First-principles data

The (11-20) facet of ZnMgO₂ in R3m (9.8 Å film) was studied in PBE, where its mean distance to the nearest neighbour equals 1.945 Å, its distance between the film's outermost nuclei equals 8.204 Å and its shortest distance between two atoms equals 1.866 Å. Within r2SCAN, the (11-20) facet of Li₂Ba₂CS in P-6m2 (8.3 Å film) is found to have a mean distance to the nearest neighbour of 2.404 Å, a distance between the film's outermost nuclei of 9.188 Å and a shortest distance between two atoms of 1.928 Å. The (010) facet of GaInN₂ in Pmc2₁ (5.8 Å film) was studied in PBEsol, where its mean distance to the nearest neighbour equals 1.953 Å, its distance between the film's outermost nuclei equals 3.759 Å and its shortest distance between two atoms equals 1.913 Å. The (010) facet of antimony(III) telluride in Immm (6.3 Å film) was studied in PBEsol, where its mean distance to the nearest neighbour equals 2.846 Å, its distance between the film's outermost nuclei equals 3.586 Å and its shortest distance between two atoms equals 2.746 Å. Within rev-vdW-DF2, a sheet of NiSnO2Cl2 in Pmm2 (2 layers) is found to have a mean distance to the nearest neighbour of 2.185 Å, a height between the outermost atoms of 12.97 Å and a mean spacing of the layers of 7.700 Å. Within PBEsol, the (11-20) facet of Cd₂AsCl in R3m (8.8 Å film) is found to have a mean distance to the nearest neighbour of 2.545 Å, a distance between the film's outermost nuclei of 7.755 Å and a shortest distance between two atoms of 2.505 Å. Within PBEsol, the (110) facet of GeSiO₄ in I4₁md (8.6 Å film) is found to have a mean distance to the nearest neighbour of 1.768 Å, a distance between the film's outermost nuclei of 8.368 Å and a shortest distance between two atoms of 1.704 Å. Within PBEsol, the (11-20) facet of Al₂InAs₃ in P3m1 (6.2 Å film) is found to have a mean distance to the nearest neighbour of 2.476 Å, a distance between the film's outermost nuclei of 4.871 Å and a shortest distance between two atoms of 2.429 Å.